DFT results

ordered In0.125Al0.875N [#8], Gd-on-Al substitution, an ordered alloy, on the 2a site with 4 N neighbours at a mean 1.91 Å; r²SCAN with HSE06 band edges; maximum stable charge state, q_max: 1 e; lowest stable charge state q: 0.00 e
zinc blende cadmium(II) sulfide [#216], Zr-on-Cd substitution; DFT-HSE06 (remark: a further charge may be stable); maximum stable charge state, q_max: 2 e; lowest stable charge state q: 0.00 e
argutite (germanium oxide), Pb-on-Ge substitution; DD-RSH-CAM (remark: a charge may not be stable; a further charge may be stable); maximum stable charge state, q_max: 2 e; lowest stable charge state q: 0.00 e
CuAu-ordered Ga0.5Al0.5As, Li interstitial, an ordered alloy; DD-RSH-CAM (remark: a lower state may be missing; this method missed its lab check); maximum stable charge state, q_max: 1 e; lowest stable charge state q: 0.00 e
zinc-blende GaAs [F-43m], interstitial O; r²SCAN with HSE06 band edges (remark: a lower state may be missing; a further charge may be stable; a charge may not be stable); maximum stable charge state, q_max: 0.00 e; lowest stable charge state q: -2 e
Dy2O3 [Ia-3], C on Dy's site, on the 24d site with 6 O neighbours at a mean 2.28 Å; DD-RSH-CAM (remark: a further charge may be stable; this method missed its lab check); maximum stable charge state, q_max: 1 e; lowest stable charge state q: -3 e
B4C (tetraboron carbide) [#8], Sb-on-C substitution, on the 2a site with 6 B neighbours at a mean 1.74 Å; DFT-HSE06 (remark: this method missed its lab check); maximum stable charge state, q_max: 1 e; lowest stable charge state q: -1 e
wurtzite BeO [P63mc], In on Be's site; DD-RSH-CAM (remark: a further charge may be stable; this method missed its lab check); maximum stable charge state, q_max: 1 e
zinc-blende AlAs [F-43m], Ag on Al's site; r²SCAN with HSE06 band edges; maximum stable charge state, q_max: 0.00 e; lowest stable charge state q: -2 e
2H-tungsten(IV) selenide [#194], La-on-W substitution; DD-RSH-CAM (remark: this method missed its lab check); maximum stable charge state, q_max: 0.00 e
C (carbon) [#227], Zn substitutional; DD-RSH-CAM; maximum stable charge state, q_max: 1 e; lowest stable charge state q: -2 e
normal spinel magnesium aluminum oxide, B-on-Mg substitution; DFT-HSE06 (remark: a lower state may be missing; a further charge may be stable; this method missed its lab check); maximum stable charge state, q_max: 1 e; lowest stable charge state q: -1 e